Calculated properties

Q: What does r2SCAN+rVV10 shifted to the HSE06 gap give for YbBr2 in Pnnm?
A: The refractive index along the a axis at 589 nm is 1.88, the refractive index for 589 nm light polarised parallel to the b-axis is 1.90 and the refractive index n in the crystallographic c direction at λ = 589 nm is 1.96.

Q: What does r2SCAN+rVV10 give for Co2PdTe3 in P21/m?
A: The first-neighbor distance r(Co–Co) is 2.50 Å, the shortest Co–Te distance is 2.51 Å and the shortest Co–Pd distance is 2.71 Å.

Task: estimate the r2SCAN+U+rVV10 result for TlAg2MoBr8 in P-1.
Answer: unsigned quadrupole coupling constant (QCC) of Mo 2.78 MHz and maximum molybdenum nuclear quadrupole resonance (NQR) frequency 0.830 MHz

Task: estimate the r2SCAN+rVV10 result for C15H18O5S2 in Cc.
Answer: density of states effective mass for electrons 7.8 mₑ, effective density of states in the conduction band at room temperature 5.5e+20 per cm³, E_CB2 − E_CB1 0.00 eV, mh* 21 mₑ, mdh* 14 mₑ and valence band effective density of states Nv at room temperature 1.2e+21 per cm³

Q: What does r2SCAN+U+rVV10 shifted to the HSE06 gap give for BaNiCl5 in Immm?
A: The zero-frequency electronic refractive index is 2.21, the electronic contribution to the dielectric constant is 4.88, the RI at 589 nm is 2.45, the long-wavelength birefringence is 0.369, the Δn(589 nm) is 0.939 and the optical absorption edge at 1 μm⁻¹ (direct transitions only) is 1.70 eV.

Q: What does HSE06 give for Ca2MnRuO6 in P21/m?
A: The calculated Eg^dir is 1.05 eV.

Q: What does r²SCAN give for FeSb2 in I4/mcm?
A: The interband contribution to ε2 at 3 eV is 26 and the interband contribution to ε2 at 5 eV is 9.8.

Task: estimate the r2SCAN+rVV10 result for AgInSe2 in Pna21.
Answer: silver 4d occupation number per atom 9.8, normalized first moment of the occupied Ag 4d projected density of states about the VBM -3.16 eV, indium 5s occupation number per atom 1.0, normalized first moment of the occupied In 5s projected density of states about the VBM -6.32 eV, indium 5p occupation number per atom 1.6 and selenium 4p occupation number per atom 4.7

Task: estimate the r2SCAN+rVV10 result for C11H14N2O6S in P21.
Answer: V/N 10 Å^3/atom

Task: estimate the r²SCAN result for Zr2PtN in Cmcm.
Answer: spectral reflectance R(λ) at 450 nm 47 %, spectral reflectance R(λ) at 550 nm 53 %, spectral reflectance R(λ) at 633 nm 52 % and spectral reflectance R(λ) at 650 nm 53 %

Q: What does r²SCAN give for AmCm4O10 in R-3m?
A: The calculated bandgap energy is 0.0 eV.

Q: What does r²SCAN give for La4Ga2O in I4/mmm?
A: The colour parameter L* is 77, the CIELAB a* is 1, the b* (CIELAB color) is 2 and the CIELAB chroma is 2.

Q: What does r²SCAN give for CaLaCu2 in P63/mmc?
A: The density of states at the Fermi level is 0.90 per eV per atom.

Task: estimate the r2SCAN+U result for CaVF4 in C2/c.
Answer: electric field gradient (EFG) Vzz at calcium nuclei 0.55 ×10²¹ V/m², ηQ(Ca) 0.24, unsigned quadrupole coupling constant (QCC) of Ca 0.546 MHz, maximum calcium nuclear quadrupole resonance (NQR) frequency 0.116 MHz, electric field gradient (EFG) Vzz at vanadium nuclei -6.64 ×10²¹ V/m² and ηQ(V) 0.57

Task: estimate the r²SCAN result for Ti3CoPt2 in P4/mmm.
Answer: hyperbolic window width 0.00 eV and average imaginary part of the interband relative permittivity (800–2500 nm) 47

Q: What does r²SCAN give for ordered Cs0.75Na0.25Pb in Cmcm?
A: The Bader partial charge averaged over Cs sites is 0.69 e, the Bader partial charge averaged over Na sites is 0.77 e and the Bader partial charge averaged over Pb sites is -0.71 e.